At the r2SCAN meta-GGA level, normal spinel Mg$_{2}$SnO$_{4}$ shows a one-dimensional r.m.s. amplitude of vibration of magnesium atoms at 0 K of 0.048 Å, a one-dimensional r.m.s. amplitude of vibration of tin atoms at 0 K of 0.031 Å and a one-dimensional r.m.s. amplitude of vibration of oxygen atoms at 0 K of 0.053 Å.
At the r2SCAN meta-GGA level, monoclinic Li$_{3}$Gd(BO$_{3}$)$_{2}$ in P2$_{1}$/c shows a one-dimensional r.m.s. amplitude of vibration of lithium atoms at 0 K of 0.081 Å, a one-dimensional r.m.s. amplitude of vibration of gadolinium atoms at 0 K of 0.031 Å, a one-dimensional r.m.s. amplitude of vibration of boron atoms at 0 K of 0.053 Å and a one-dimensional r.m.s. amplitude of vibration of oxygen atoms at 0 K of 0.058 Å.